Calculated properties

compound, space group, case, functional, remark, result
clean Si(001)-(2×1) with one subsurface As atom just below the reaction site, -, "reaction PH3(g) → PH2* + H* (dissociative adsorption) at the two atoms of one dimer (bare Si and bare Si), 2.36 nm² simulation cell", RPBE//r²SCAN+rVV10, r2SCAN+rVV10 missed its lab check on barriers, activation energy from the adsorbed state 0.73 eV; ΔETS with reactants at infinite separation as reference 0.08 eV
monoclinic HfO2, P21/c, "P on Hf's site, charge -1, P relaxed off the site, no free-carrier scattering, 1e20 defects/cm³, averaged over directions", r²SCAN + T-matrix and Boltzmann transport, this method missed its lab check on dopants that give free carriers; the host's anharmonic force constants fit less well than usual, lattice thermal conductivity κL at room temperature in the mass-only approximation for defect scattering 12.2 W m⁻¹ K⁻¹
the reaction AlBr2Cl* → AlBrCl* + Br* on Al-terminated γ-TiAl(110), -, -, rev-vdW-DF2, -, Al-Br separation at the saddle point for the dissociating bond 3.07 Å; modulus of the imaginary harmonic frequency of the transition structure on a rigid slab 47 1/cm; net charge on the adsorbate at the saddle point (Bader partitioning) -1.45 e; change in forward activation energy on including zero-point energy -0.01 eV
InAs (F-43m) with Mg on 1.56% of the In sites (2.8×10²⁰ cm⁻³), -, "periodic array of neutral dopants, at the undoped r2SCAN+rVV10 lattice, no spin-orbit coupling", LAK on r²SCAN geometries, not checked against measurements, "Fermi level depth below the valence band maximum (undoped host, rigid-band approximation, same hole concentration) 0.111 eV; D(EF) for rigid bands of the pure host at matched hole density 3.8e+21 per eV per cm³"
"W (110), bare", -, "reaction HfCl4 → HfCl3* + Cl* at a full inhibitor layer of hexafluoroacetylacetone (enol) (bound by Hhfac → C5HO2F6* + ½ H2; 2.0 per nm²), less one molecule per cell,, 10 Pa gas pressure, 1.48 nm² cell", transition-state theory on rev-vdW-DF2//r²SCAN+rVV10, not checked against measurements; with estimated vibrations, "log10(k_rev/s⁻¹) at 250 °C 10.8; log₁₀ of the forward reaction rate per surface site (s⁻¹) at 250 °C, back reaction ignored 4.1"
bare Cu(111), -, "Si atom (bonded to 3 H, and to 3 Cu of the surface) of intact adsorbed Si2H6, coverage 1.14 per nm²", RPBE ΔSCF on r²SCAN+rVV10 geometries, "its lab check passed, but had no case like this; partly dissociated, with a bond stretched by over 18%; at best metastable, as a reacted form is lower", silicon 2p3/2 electron binding energy below the Fermi level after calibration against a single experimental peak 100.05 eV
fcc Rh, -, r2SCAN lattice parameters and atomic positions, LAK, -, G/A (ballistic) across (001) 2.40 ×10¹⁵ S/m²; G/A (ballistic) across (110) 2.34 ×10¹⁵ S/m²; G/A (ballistic) across (111) 2.23 ×10¹⁵ S/m²
dehydrated amorphous SiO2 surface exposing strained silicon atoms and bearing 1.4 free OH groups per square nanometer, -, "Cl atom (in ClF; bonded to F, and to O of the surface) of reacted ClF3 (split into ClFO (with O from the slab, with no bond to the surface) and 2 × F (on Si)), 0.69 nm⁻² coverage", r²SCAN ΔSCF on r²SCAN+rVV10 geometries, "its lab check passed, but had no case like this; one small patch, and a learned potential made the glass; the surface is metastable, as it has a lower form; other products may be lower; less sure, as electrons probably drifted into a level that the hole pulls down", "Cl 2p3/2 BE (vs. E_vac of the adsorbate-free surface, one-point calibration to experiment) 211.05 eV"
LuPdAl, P-62m, "averaged over orientations, single crystal with fully diffuse surfaces", PBEsol + a Boltzmann size-effect model, not checked against measurements; its bulk resistivity comes from a calculation that missed its lab check; the lattice has imaginary phonons at 295 K in one or more functionals, thin-film resistivity at 295 K and 5 nm thickness 47.0 micro-ohm cm; thin-film resistivity at 295 K and 10 nm thickness 38.9 micro-ohm cm; thin-film resistivity at 295 K and 20 nm thickness 35.0 micro-ohm cm; thin-film resistivity at 295 K and 50 nm thickness 32.7 micro-ohm cm
HBr adsorbed on Ir(111)-(2×2)-O with 0.25 ML O in fcc hollows, -, "non-dissociative adsorption, θ = 0.98 nm⁻²", RPBE, "not checked against measurements; at best metastable, as a reacted form is lower in r2SCAN+rVV10", ΔE_ads (negative means binding) -0.03 eV
single oxygen vacancy with an added NH unit near the amorphous HfO2/amorphous InGa3Zn2O8 heterointerface, -, "z = 0.2 Å into amorphous HfO2, with z = 0 at interface 1", TASK, one site in one model; a metastable level in HSE06; the passivant doesn't stay bonded at the defect; includes a wider rearrangement of the stack; the same calculation in HSE06 missed its lab check, "ε(+3/+2) − E_VBM, a-InGa3Zn2O8 1.64 eV"
"Si0.5Ge0.5(100)-(2×1), with one H on each dimer atom", -, "etch step (*GeH)(*Si)2Si(OH) + H2O(g) → (*Si)2Si(OH)2 + *GeH2 (H2O breaking the Si-Ge dimer bond), at the Si that starts bonded to O at 1.66, Si at 2.35, Si at 2.36 and Ge at 2.47 Å, whose 2.47 Å bond breaks, 1.22 nm² cell", r²SCAN+rVV10, not checked against measurements; one random arrangement of the alloy, ΔE_ads prior to reaction (< 0 when bound) -0.46 eV; ΔE (separated reactants → product) -1.03 eV
hydroxylated (0001) face of α-phase Al2O3 carrying 15.3 × 10¹⁴ bridging OH/cm², -, "etch step *Al + *OH + HCl(g) + H2O(g) → *Al-Cl + H2O(g) + H2O(g) (HCl turning OH into H2O, with H2O as the proton's relay), in-plane supercell area: 1.37 nm2", ωB97M-V//r²SCAN+rVV10, not checked against measurements, "ΔEr from isolated reactants to desorbed products 0.32 eV; ΔE_rxn (separated reactants → adsorbed products, before desorption) -0.71 eV; total desorption energy of both gaseous products 1.03 eV"
hcp Cs, -, r2SCAN lattice parameters and atomic positions, HSE06 + Boltzmann transport with a constant mean free path, the same calculation in r2SCAN missed its lab check, nH(295 K) from the magnitude of the mean Hall coefficient 0.936 ×10²² cm⁻³; Hall mobility μH at 295 K per nanometer of mean free path 2.08 cm²/(V s)
clean AlN(10-10) surface with an adsorbed Ta_2 cluster, -, "best structure from the search, no reaction with the substrate", r²SCAN+rVV10, this method missed its lab check; rests on an intact structure that is metastable against reacting with the surface, "binding energy per atom relative to isolated adatoms (positive = bound) 0.61 eV; binding energy of one atom to the rest of the adsorbed cluster, relative to an isolated adatom (positive if bound) 1.21 eV; E_form per atom (vs. bulk metal) 3.06 eV; Eb/n relative to isolated gas-phase atoms (positive = bound) 5.24 eV"
CuAl2, I4/mcm, "randomly placed Cu atoms on Al sites, 6.2 per 100 lattice sites, or 9% of the Al sites", DFT-PBEsol, -, ρ 4.85 g/cc; volume dilatation referred to a perfect lattice of as many sites (uncertain by no less than 0.5 percentage points) -2.1 %
bulk InF3, R-3c, "etch reaction InF3(s) + 3 H(Me2amd)(g) → In(Me2amd)3(g) + 3 HF(g) (Me2amd = N,N'-dimethylacetamidinate)", RPBE//r²SCAN+rVV10, only r2SCAN+rVV10 has a lab check's verdict, overall reaction energy per removed atom 2.15 eV
the gas-phase dissociative ionization e⁻ + IrHCl2 → IrCl2⁺ + H + 2 e⁻, -, -, r²SCAN-D4//ωB97X-D3(BJ), not checked against measurements, thermodynamic energy threshold E_thr at 0 K 12.55 eV
Ru(cyclo[CH2CHCHCHCHCH])(C6H6) on Ru(10-15), -, -, optB88-vdW//rev-vdW-DF2, the same calculation in rev-vdW-DF2 missed its lab check, "ΔEf (vs. Ru(s), CH4(g), H2(g)) 8.41 eV"
intact Hf–O bond near the amorphous HfO2/amorphous In2O3 interface, -, "1.5 Å into the amorphous HfO2 from interface 2, total charge 0, reaction: among the atoms of Hf-O + H2, a step that breaks In-O, In-O, In-O, In-O, In-O, O-Hf and H-H and forms In-O, In-O, In-O, In-O, In-O, In-O, In-O, O-H and O-H", HISS + transition-state theory with a kT/h prefactor, "one path at one site in one model; a more direct path may be much lower; an end point may not be fully relaxed; may include a change elsewhere in the stack; more than one step, with one saddle converged; not checked against measurements", "common logarithm of the forward rate coefficient in s⁻¹, with zero-point correction, at 125 °C -3.7; common logarithm of the forward rate coefficient in s⁻¹, with zero-point correction, at 400 °C 3.3"
BPSG oxide with atomic ratios B/Si = 3/14 and P/Si = 2/14 (simulation cell Si28B6P4O75), -, "reaction P=O + HF → P(F)-OH of one molecule with one P=O bond, at one 1.46 Å bond picked for a low transition state and for a low product, with the attacked P bonded to 4 O, and the double bond's O to 1 P, with the molecule beside it, before it reacts", r²SCAN+rVV10, the glass is a bond-switching model, "distance from the attacked P to the double bond's O 1.46 Å; distance from the molecule-derived F to the attacked P site 2.87 Å; F–H distance (F from the molecule, H the transferred atom) 1.00 Å; distance from the double bond's O to the transferred H 2.29 Å"
the reaction CHCCCHC* → CHCC* + CHC* on Si-terminated C49-TiSi2(021) (axes a < c < b), -, -, rev-vdW-DF2, not checked against measurements; the surface itself rearranges, reaction energy with each species adsorbed separately 0.20 eV
"NH2/NH-terminated amorphous Si3N4 (4.3 NH2/nm², 4.3 NH/nm²)", -, "full inhibitor layer of CF3C2H4SH (bound by CF3C2H4SH + NH2* → C3H4SF3* + NH3), supercell area 1.16 nm², surface density 3.4 molecules per nm²", r²SCAN+rVV10, one patch of a glass that a learned potential made; the slab has a lower form; this layer may not form, "slab highest occupied molecular orbital (HOMO) energy, E − E_vac -6.15 eV; lowest unoccupied eigenvalue of the slab, aligned to the vacuum level -2.29 eV"
HfZrO4, P-1, "Bi on Zr's site, an ordered alloy, with the pure elements as reservoirs", DFT-HSE06, a hybrid suits this metal reservoir poorly; not checked against measurements, defect formation energy at mid-gap 8.38 eV; favored charge state for the Fermi level at the gap center -1 e; charge-state +1 formation energy (EF at the VB maximum) 7.06 eV; charge-state -1 formation energy (EF at the VB maximum) 11.10 eV